Within r²SCAN, MnWB(001) (space group Pnma) (terminated by Mn over B) is found to have a site-projected magnetic moment of the outermost Mn atoms of 3.88 Bohr magnetons. Within r²SCAN, ordered BaHf₀.₁₂₅Ti₀.₈₇₅O₃(100) (space group I4mm) (terminated by HfTi₇O₁₆ over Ba₈O₈ and, on the other side, terminated by Ba₈O₈ over HfTi₇O₁₆) is found to have an averaged surface energy E_surf of 1.13 J/m2, an occupied surface-state energy relative to the VBM of 0.88 eV and a half the trace of the mean surface stress tensor (tensile positive) of 1.9 N/m. Within r²SCAN, the (10-10) surface of C14 SrMg2 (space group P63/mmc) (ending in Sr2Mg over 2 Mg) is found to have an azimuthally averaged tensile surface stress of 0.5 N/m. Within r²SCAN, CuCo₃N(111) (space group Pm3̄m) (terminated by N over Co₃Cu) is found to have an E_vac − E_F of 5.60 eV. Within r²SCAN with HSE06 band edges, a Vac_Mg center in wurtzite-derived Mg₂SbN₃ (space group Cmc2₁) (remark: further charges may be stable) is found to have a transition level ε(0/2+) measured from the VBM of 0.78 eV, a transition level ε(0/2+) measured down from the CBM of 1.92 eV, a transition level ε(2−/0) measured from the VBM of 2.46 eV and a transition level ε(2−/0) measured down from the CBM of 0.24 eV. Within r²SCAN, the (001) surface plane of Cu(IO₃)₂ (cupric iodate) (space group P2₁) (terminated by I over O and O) is found to have an azimuthally averaged tensile surface stress of 1.0 N/m. Within HSE, Al_La-Zr_La in hexagonal lanthanum sesquioxide (space group P3̄m1) (remark: the host may rearrange around Al_La–Zr_La(+2)) is found to have an E_b (isolated defects minus complex) for Fermi level at the host's own trapped hole's level of 0.16 eV. Within r²SCAN, the (10-1) surface of ScZr5N6 (space group C2/m) (ending in ScZr5N6 over ScZr5N6) is found to have a surface energy per unit area of 1.59 J/m2.